DFT results

Calculations on TiBiSc2O6 (R3) with PET-OMat-S (machine-learned potential) yield a min. optical phonon freq. at Γ (imag. as negative) of 80.34 cm⁻¹.